When MoWTa2P4 (space group #25) is calculated with r²SCAN, the resistivity ρ at 300 K is 32.2 μΩ·cm.